Within r2SCAN+U, a neutral P vacancy in Mn3(PO4)2 (space group P21/c) (P-rich) is found to have a formation energy of the unrelaxed defect of 15.71 eV and a change in net magnetic moment of -1 μB.
Within r2SCAN meta-GGA, the neutral point defect V_In in GaIn₇O₁₂ (space group C2/c, monoclinic) (Wyckoff position 4e at (0, 0.22, 0.25), In-rich limit) is found to have a formation energy of the unrelaxed defect of 10.23 eV and a change in net magnetic moment of 1 μB.
A neutral Tm vacancy in TmNiC2 (space group Amm2) (Tm-rich) was studied in r2SCAN meta-GGA, where its formation energy of the unrelaxed defect equals 4.18 eV and its ΔM_tot (excluding 4f moments) equals 0.0 μB.
Within r2SCAN meta-GGA, the neutral point defect V_Ba in Ba₃Ge₄ (space group Cmmm, orthorhombic) (Wyckoff position 4j (0, 0.34, 0.5), Ba-rich limit) is found to have a formation energy of the unrelaxed defect of 3.21 eV and a change in net magnetic moment of 0.0 μB.
Within r2SCAN+rVV10, a neutral P vacancy in Al4(P2S6)3 (space group C2) (site 4c at 0.15 0.18 0.83, P-rich) (remark: ends as S on P's site beside a vacancy of S) is found to have a formation energy of the unrelaxed defect of 6.13 eV and a change in net magnetic moment of 1 μB.
A neutral N vacancy in MgZrN2 (space group I41/amd) (N-rich) was studied in r2SCAN meta-GGA, where its formation energy of the unrelaxed defect equals 3.81 eV.
Within r2SCAN meta-GGA, the neutral point defect V_O in Ba₃O₁₂SrTi₄ (space group I4mm, tetragonal) (8c site (0.25, 0.25, 0.48), under O-rich conditions) is found to have a formation energy of the unrelaxed defect of 6.49 eV and a change in net magnetic moment of 0.0 μB.
The neutral point defect V_Ba in Al₅Ba₅Sn (space group P6̄m2, hexagonal) (Ba-rich chemical potentials, lattice site 2i (2/3, 1/3, 0.2)) was studied in r2SCAN meta-GGA, where its formation energy of the unrelaxed defect equals 2.26 eV.
A neutral S vacancy in ZnS2 (space group Pa-3) (S-rich) was studied in r2SCAN meta-GGA, where its formation energy of the unrelaxed defect equals 1.74 eV and its change in net magnetic moment equals 0.0 μB.
Within r2SCAN meta-GGA, the neutral point defect V_N in calcium magnesium nitride (CaMg₂N₂) (space group P3̄m1, trigonal) (N-rich chemical potentials) is found to have a formation energy of the unrelaxed defect of 5.08 eV and a change in net magnetic moment of 1 μB.
The neutral point defect V_O in Ga₇InO₁₂ (space group P1̄, triclinic) (Wyckoff position 2i (0.13, 0.87, 0.13), O-rich limit) was studied in r2SCAN meta-GGA, where its formation energy of the unrelaxed defect equals 5.04 eV and its change in net magnetic moment equals 0.0 μB.
The neutral point defect V_Se in Ge₈SSe₇ (space group P1̄, triclinic) (Wyckoff position 2i (0.36, 0.34, 0.35), Se-rich limit) was studied in r2SCAN+rVV10, where its formation energy of the unrelaxed defect equals 2.88 eV and its change in net magnetic moment equals 0.0 μB.
Within r2SCAN meta-GGA, the neutral point defect V_Ca in CaNi₂P₂ (space group I4/mmm, tetragonal) (Ca-rich chemical potentials) is found to have a formation energy of the unrelaxed defect of 3.40 eV and a change in net magnetic moment of 0.0 μB.
Within r2SCAN+rVV10, the neutral point defect V_P in AlK₂NaP₂ (space group Ibam, orthorhombic) (P-rich chemical potentials) is found to have a formation energy of the unrelaxed defect of 4.13 eV and a change in net magnetic moment of 1 μB.
Within r2SCAN meta-GGA, the neutral point defect V_O in lanthanum indate (LaInO₃) (space group P6₃cm, hexagonal) (6c site (0.35, 0, 0.43), under O-rich conditions) is found to have a formation energy of the unrelaxed defect of 5.01 eV and a change in net magnetic moment of 0.0 μB.
Within r2SCAN meta-GGA, the neutral point defect V_Ba in Ba₆In₅N (space group R3̄c, rhombohedral) (Ba-rich chemical potentials) is found to have a formation energy of the unrelaxed defect of 2.39 eV.
Within r2SCAN meta-GGA, the neutral point defect V_Zn in O₂₁P₆Ta₂Zn (space group P2₁/c, monoclinic) (Zn-rich chemical potentials) is found to have a formation energy of the unrelaxed defect of 9.70 eV and a change in net magnetic moment of 2 μB.
Within r2SCAN+rVV10, the neutral point defect V_Se in NiSe₇Ta₂ (space group C2/m, monoclinic) (Wyckoff position 4i (0.07, 0, 0.29), Se-rich limit) is found to have a formation energy of the unrelaxed defect of 1.74 eV and a change in net magnetic moment of 0.0 μB.
The neutral point defect V_O in gamma-yttrium disilicate (2a site (0, 0, 0), O-rich conditions) was studied in r2SCAN meta-GGA, where its formation energy of the unrelaxed defect equals 6.73 eV and its change in net magnetic moment equals 0.0 μB.
A neutral Ru vacancy in Sc6Ru7Ga16 (space group Fm-3m) (site 4a at 0 0 0, Ru-rich) was studied in r2SCAN meta-GGA, where its formation energy of the unrelaxed defect equals 0.86 eV and its change in net magnetic moment equals 0.0 μB.
Within r2SCAN meta-GGA, the neutral point defect V_Y in PtY₂ (space group Pnma, orthorhombic) (4c site (0.01, 0.25, 0.17), under Y-rich conditions) is found to have a formation energy of the unrelaxed defect of 2.83 eV and a change in net magnetic moment of 0.0 μB.
The neutral point defect V_Te in Pd₈Te (space group I4/mmm, tetragonal) (Te-rich chemical potentials) was studied in r2SCAN meta-GGA, where its formation energy of the unrelaxed defect equals 2.71 eV and its change in net magnetic moment equals 0.0 μB.
Within r2SCAN meta-GGA, the neutral point defect V_O in Bi₄O₁₁Ta₂ (space group P1̄, triclinic) (Wyckoff position 2i (0.09, 0.61, 0.12), O-rich limit) is found to have a formation energy of the unrelaxed defect of 3.66 eV and a change in net magnetic moment of 0.0 μB.
The neutral point defect V_Ta in C15 Co₂Ta (space group Fd3̄m, cubic) (Ta-rich chemical potentials) was studied in r2SCAN meta-GGA, where its formation energy of the unrelaxed defect equals 3.00 eV and its change in net magnetic moment equals -2.6 μB.